{"formula": "vanadium telluride VTe5", "sg": "Cmcm, #63", "xc": "r2SCAN", "theoretical band-gap energy [eV]": 0.00}
{"formula": "C28H26Pb2", "sg": "P-1, #2", "xc": "HSE06+D3", "theoretical band-gap energy [eV]": 1.49}
{"formula": "intermetallic MnZn12", "sg": "Im-3, #204", "xc": "HSE06", "theoretical band-gap energy [eV]": 0.00}
{"formula": "intermetallic CrPt4", "sg": "I4/m, #87", "xc": "MS0", "remark": "not the ground state", "theoretical band-gap energy [eV]": 0.00}
{"formula": "C14H16Ag2N6O8", "sg": "P-1, #2", "case": "under 4 GPa", "xc": "HSE06+D3(BJ)", "theoretical band-gap energy [eV]": 3.91}
{"formula": "Cd3 S3 Se2 Te1 Zn3", "sg": "Cm, #8", "xc": "GW (G0W0@r²SCAN)", "theoretical band-gap energy [eV]": 1.93}
{"formula": "S1 Te2 Zn3", "sg": "P3m1, #156", "xc": "GW (G0W0@PBE)", "theoretical band-gap energy [eV]": 1.22}
{"formula": "intermetallic Cu7PtAu", "sg": "Imm2, #44", "case": "+1.6% (100) biaxial strain", "xc": "r2SCAN", "theoretical band-gap energy [eV]": 0.00}